1. ScBiSb2Te6, sheet: DFT (LDA) (remark: doubtful) ionization potential 5.67 eV
2. wurtzite InSb (10-10) (#186), 12.0 Å film: DFT-PBE ionization potential 4.38 eV; vs measured: InSb (F-43m): ionisation energy = 4.77 eV (photothreshold)
3. ScInN2 (P4/mmm), (110) surface, 4.6 Å film: DFT-PBEsol ionization potential 3.85 eV
4. crocoite (PbCrO4), (001) facet, 6.9 Å film: AM05 (remark: doubtful) ionization potential 7.20 eV
5. monoclinic indium gallium aluminum nitride (In4GaAlN6) (#8), (010) facet, 5.1 Å film: DFT (r2SCAN) ionization potential 4.93 eV
6. Ta2O5 (Pmmn), (010) surface, 13.1 Å film: DFT (r2SCAN) ionization potential 5.89 eV
7. tetragonal ZrO2 (100), 9.0 Å film: DFT-PBE ionization potential 5.30 eV
8. trigonal ordered ZnS0.5Se0.5 (11-20) (#156), 5.9 Å film: hybrid DFT (HSE06) ionization potential 6.72 eV
9. orthorhombic In3PAsSb (100) (#44), 8.6 Å film: AM05 ionization potential 4.60 eV
10. CsCl-type KCl (110), 10.6 Å film: r²SCAN+D4 ionization potential 5.85 eV; vs measured: KCl (phase not stated): ionisation energy = 8.6 eV (valence band below vacuum level, electron absorption)
11. Sc2O3 (R-3c), (0001) surface, 7.1 Å film: DFT-PBEsol ionization potential 8.38 eV
12. rhombohedral C (10-11) (#148), 7.1 Å film, hydrogen-capped: DFT-PBE ionization potential 4.18 eV